DFT results

r²SCAN run on YHfNi4 [F-43m] finished: formation energy from the elements = -0.4 eV per atom